First-principles data

| Crystal | Symmetry | Case | Functional | Remark | Result |
|---|---|---|---|---|---|
| Bi₄Pt₄Hf₂SrBa | R3m, No. 160 | - | DFT-PBEsol | - | density of states within about 0.4 eV of the Fermi energy 0.279 states/eV per atom |
| PdPt₃Si₄ | Pm, No. 6 | neutral Si monovacancy (V_Si) (site 2 of 4), 32-atom cell | DFT-PBE | - | density of states within about 0.4 eV of the Fermi energy 0.241 states/eV per atom |
| Sn₄Cu₃Au | C2/m, No. 12 | Au-site Cd (Cd_Au), 1 in 4 | DFT (LDA) | - | density of states within about 0.4 eV of the Fermi energy 0.345 states/eV per atom |
| TaWN2 | Pmm2 | - | TPSS | - | density of states within about 0.4 eV of the Fermi energy 0.378 states/eV per atom |
| Ti₂ZrC₃ | P-3m1, No. 164 | C-site B (B_C) (next to 3 Ti and 3 Zr), 1 in 12 | optB88-vdW | - | density of states within about 0.4 eV of the Fermi energy 0.194 states/eV per atom |
| Sc₃YB₈ | P6/mmm, No. 191 | B-site N (N_B) (site 1 of 2), 1 in 16 | DFT (LDA) | - | density of states within about 0.4 eV of the Fermi energy 0.290 states/eV per atom |
| AuCu3-type Pd₃La | - | neutral Pd interstitial (Pdᵢ), 32-atom cell | SCAN | doubtful | density of states within about 0.4 eV of the Fermi energy 0.262 states/eV per atom |
| Al₂Ti₅C₃ MAX phase | - | Ti-site Mg (Mg_Ti) (site 1 of 3), 1 in 20 | DFT (LDA) | - | density of states within about 0.4 eV of the Fermi energy 0.338 states/eV per atom |
| PbSnGe₂ | P-4m2, No. 115 | Ge-site P (P_Ge), 25% P | DFT-PBE | - | density of states within about 0.4 eV of the Fermi energy 0.293 states/eV per atom |
| ordered Hf₀.₂₅Zr₀.₇₅N | P-1, No. 2 | neutral N monovacancy (V_N) (next to 1 Hf and 5 Zr), 32-atom cell | DFT-PBEsol | - | density of states within about 0.4 eV of the Fermi energy 0.330 states/eV per atom |
| Ga₄In₂PSb₅ | Pm, No. 6 | In-site Mg (Mg_In) (next to 4 Sb), 1 in 4 | DFT-PBE | - | density of states within about 0.4 eV of the Fermi energy 0.163 states/eV per atom |
| ordered Hf₀.₂₅Ti₀.₇₅Si₂ | C222, No. 21 | neutral Ti monovacancy (V_Ti) (site 2 of 2), 36-atom cell | DFT-PBEsol | - | density of states within about 0.4 eV of the Fermi energy 0.398 states/eV per atom |
| Fe₂Sr₃O₅Br₂ | I4/mmm, No. 139 | Fe-site Ni (Ni_Fe), 1 in 4 | PBE+D3(BJ) | not the ground state; doubtful | density of states within about 0.4 eV of the Fermi energy 0.291 states/eV per atom; spin polarisation near the Fermi level -8.62 %; total magnetization of the cell 11.21 μB; largest local magnetic moment (spin contribution) 3.254 μB |
| skutterudite Ru₄LaP₁₂ | - | neutral Ru interstitial (Ruᵢ), 34-atom cell | DFT (r2SCAN) | - | density of states within about 0.4 eV of the Fermi energy 0.165 states/eV per atom |
| ordered Sn₀.₅Ge₀.₂₅Si₀.₂₅ | P3m1, No. 156 | neutral Ge-on-Si antisite defect (Ge_Si) (next to 1 Ge and 3 Sn), 32-atom cell | DFT-PBEsol | - | density of states within about 0.4 eV of the Fermi energy 0.153 states/eV per atom |
| Al₂Ni₃ | P4/mmm, No. 123 | - | DFT (r2SCAN) | - | density of states within about 0.4 eV of the Fermi energy 0.604 states/eV per atom; spin polarisation near the Fermi level -18.79 %; largest local magnetic moment (spin contribution) 0.471 μB |
| MoZrN₂ | P-6m2, No. 187 | Mo-site W (W_Mo), 12.5% W | DFT-PBEsol | - | density of states within about 0.4 eV of the Fermi energy 0.405 states/eV per atom |
| VCuSSe | Pmm2, No. 25 | - | PW91 | - | density of states within about 0.4 eV of the Fermi energy 0.460 states/eV per atom; spin polarisation near the Fermi level 87.08 %; largest local magnetic moment (spin contribution) 1.856 μB |
| Ti₇NbSi₈ | Pmmm, No. 47 | Ti-site Zr (Zr_Ti) (site 2 of 5), 1 in 14 | DFT-PBE | - | density of states within about 0.4 eV of the Fermi energy 0.628 states/eV per atom |
| Rh3Al | P63/mmc | Cd substituting for Al, 1 in 6 | DFT-PBEsol | - | density of states within about 0.4 eV of the Fermi energy 1.030 states/eV per atom |
| NbWS4 | P-3m1 | - | r2SCAN+rVV10 | doubtful | density of states within about 0.4 eV of the Fermi energy 0.338 states/eV per atom |
| Al₃MgB₈ | P6/mmm, No. 191 | B-site C (C_B) (site 2 of 2), 12.5% C | DFT-PBE | - | density of states within about 0.4 eV of the Fermi energy 0.142 states/eV per atom |
| ordered Cs₀.₅Rb₀.₅ | P4/mmm, No. 123 | neutral Cs-on-Rb antisite defect (Cs_Rb), 32-atom cell | DFT-PBE | - | density of states within about 0.4 eV of the Fermi energy 1.031 states/eV per atom |
| LaRu2Si2 | I4/mmm | - | rSCAN | - | density of states within about 0.4 eV of the Fermi energy 0.445 states/eV per atom |